| Crystal | Symmetry | lab value | Functional | Remark | Result |
|---|---|---|---|---|---|
| Rb2PdH6 | Fm-3m | - | DFT (LDA) | - | Poisson's ratio (Voigt–Reuss–Hill average) 0.315; polycrystalline P-wave velocity 2.950 km/s; speed of sound (shear waves, polycrystal) 1.532 km/s; θD from elastic constants 203.9 K |
| SrO (strontium monoxide) | P63/mmc, No. 194 | SrO (cubic, Fm-3m): Poisson's ratio 0.21 (293 K, polycrystal average from single-crystal data); SrO (phase not stated): longitudinal speed of sound 5.846 km/s (160 K, Hill average of single-crystal elastic constants) | DFT (PBEsol) | doubtful | Poisson's ratio (Voigt–Reuss–Hill average) 0.347; polycrystalline P-wave velocity 5.063 km/s |
| CoRuAgCu | Pmm2, No. 25 | - | DFT (r2SCAN) | - | Poisson's ratio (Voigt–Reuss–Hill average) 0.349; polycrystalline P-wave velocity 4.888 km/s; speed of sound (shear waves, polycrystal) 2.352 km/s; θD from elastic constants 329.4 K |
| cubic perovskite barium metasilicate | - | - | GAM | - | Poisson's ratio (Voigt–Reuss–Hill average) 0.235; polycrystalline P-wave velocity 6.951 km/s; speed of sound (shear waves, polycrystal) 4.090 km/s; θD from elastic constants 600.1 K |